Calculated properties

With MACE-MPA-0 (machine-learned potential), we obtain for MgCd2O3 (space group P-3m1) (biaxially strained by -1% in the (0001) plane) a frequency of the lowest Γ-point optical mode (negative values denote imaginary frequencies) of 89.65 cm-1. Calculations on Al3P2As (space group P3m1) (+1.5% biaxial strain in the (10-10) plane) with PET-MAD-S 1.6 (machine-learned potential) yield a frequency of the lowest Γ-point optical mode (negative values denote imaginary frequencies) of 80.62 cm-1. Calculations on CaH2 (space group Fm-3m) with DFT-PBEsol yield a frequency of the lowest Γ-point optical mode (negative values denote imaginary frequencies) of 694.8 cm-1. Calculations on ordered Mg0.8Zn0.2O (space group Immm) with DFT-PBE (remark: doubtful) yield a frequency of the lowest Γ-point optical mode (negative values denote imaginary frequencies) of 117.0 cm-1.